Simulation summary

1. monoclinic Pt$_3$Si(10$\bar{1}$)/tetragonal BaTiO$_3$(110) interface: r²SCAN+rVV10 minimum distance across the interface d$_{min}$ 1.65 angstrom, interface dipole (ID) 1.54 eV
2. cubic SrTiO$_3$(100)/orthorhombic Bi$_2$SiO$_5$(100) interface, lattice match 2: r²SCAN+rVV10 minimum distance across the interface d$_{min}$ 1.96 angstrom, interface dipole (ID) 1.18 eV